Computed values

Ir3ZnGa2 (space group P4/mmm, #123)
functional: DFT (r2SCAN)
nearest neighbours (Ir–Ga): 2.57 Å
nearest neighbours (Ir–Zn): 2.63 Å

Hf6CuSn2 (space group P-62m, #189)
functional: DFT (r2SCAN)
nearest neighbours (Hf–Cu): 2.63 Å
nearest neighbours (Hf–Sn): 2.98 Å

CuAgAl (space group P2_1/m, #11)
functional: DFT (r2SCAN)
nearest neighbours (Cu–Cu): 2.62 Å
nearest neighbours (Cu–Al): 2.63 Å
nearest neighbours (Ag–Al): 2.65 Å

TlUCl5 (space group C2/c)
functional: r2SCAN+U
nearest neighbours (U–Cl): 2.57 Å
nearest neighbours (Tl–Cl): 3.22 Å

CsLa3F10 (space group Fm-3m, #225)
functional: DFT (r2SCAN)
nearest neighbours (La–F): 2.36 Å
nearest neighbours (Cs–F): 3.01 Å

SrBe2AsP (space group I4mm, #107)
functional: DFT (r2SCAN)
nearest neighbours (Be–P): 2.24 Å
nearest neighbours (Be–As): 2.31 Å
nearest neighbours (Sr–P): 3.21 Å

Sr3NiZn2 (space group Pnma, #62)
functional: DFT (r2SCAN)
nearest neighbours (Ni–Zn): 2.48 Å
nearest neighbours (Sr–Zn): 3.12 Å
nearest neighbours (Sr–Ni): 3.14 Å

Ti3TaMn4 (space group Pmmm, #47)
functional: DFT (r2SCAN)
nearest neighbours (Ti–Mn): 2.58 Å
nearest neighbours (Ta–Mn): 2.62 Å

Li4GdBiO6 (space group C2, #5)
functional: DFT (r2SCAN)
nearest neighbours (Li–O): 2.03 Å
nearest neighbours (Bi–O): 2.11 Å
nearest neighbours (Gd–O): 2.29 Å

Sr4ThN4 (space group C2/m, #12)
functional: DFT (r2SCAN)
nearest neighbours (Sr–N): 2.51 Å
nearest neighbours (Th–N): 2.51 Å

HfTa3Mo4 (space group P4/mmm, #123)
functional: DFT (r2SCAN)
nearest neighbours (Ta–Mo): 2.79 Å
nearest neighbours (Hf–Mo): 2.82 Å

MoPdPt14 (space group P4/mmm, #123)
functional: DFT (r2SCAN)
nearest neighbours (Mo–Pt): 2.74 Å
nearest neighbours (Pt–Pt): 2.75 Å
nearest neighbours (Pd–Pt): 2.77 Å

RbPuV2O8 (space group C2/m)
functional: DFT (r2SCAN)
nearest neighbours (V–O): 1.61 Å
nearest neighbours (Pu–O): 2.11 Å
nearest neighbours (Rb–O): 2.99 Å

Ca2PdGa5 (space group Cmcm, #63)
functional: DFT (r2SCAN)
nearest neighbours (Pd–Ga): 2.47 Å
nearest neighbours (Ga–Ga): 2.56 Å
nearest neighbours (Ca–Ga): 3.06 Å

Y6InP2Se3 (space group C2/m, #12)
functional: DFT (r2SCAN)
nearest neighbours (Y–P): 2.78 Å
nearest neighbours (Y–Se): 2.86 Å
nearest neighbours (Y–In): 2.96 Å

HfNb2Mo (space group P4/mmm, #123)
functional: DFT (r2SCAN)
nearest neighbours (Nb–Mo): 2.77 Å
nearest neighbours (Hf–Nb): 3.00 Å